Simulation summary

| compound | space group | method | result |
|---|---|---|---|
| tetragonal ordered La3In0.8Al0.2 | P4/mmm, #123 | DFT (r2SCAN) | La 5d projected DOS at the Fermi level (states/eV per La atom) 1.24; La 4f projected DOS at the Fermi level (states/eV per La atom) 0.13; In 5s projected DOS at the Fermi level (states/eV per In atom) 0.008; In 5p projected DOS at the Fermi level (states/eV per In atom) 0.64; Al 3p projected DOS at the Fermi level (states/eV per Al atom) 0.67 |
| cubic AuSbF6 | Fm-3m, #225 | DFT (r2SCAN) | atomic volume 20.8 A^3/atom |